Computed values

## low-density amorphous InGaZnO4 (5.24 g/cm³), O atom (bonded to 1 Ga and 3 Zn at 1.83 to 2.15 Å), quenched sample no. 4, free of defects
r2SCAN with semicore states results
remark: such values missed their lab check; a learned potential made the glass
¹⁷O quadrupole coupling constant (C_Q): 3.30 MHz

## amorphous In-Zn oxide (In:Zn = 1:1), O atom (bonded to 3 In; to 3 In and 1 Zn without the defect; 2.93 Å from the defect) at interstitial H (charge +1; as a hydroxyl; nearest metals Zn at 2.4 Å, In at 2.5 Å, Zn at 2.6 Å, In at 2.6 Å and In at 2.7 Å)
DFT-r2SCAN results
remark: such values missed their lab check; a learned potential made the glass
¹⁷O quadrupole coupling constant (C_Q): 4.12 MHz
quadrupole asymmetry parameter η: 0.57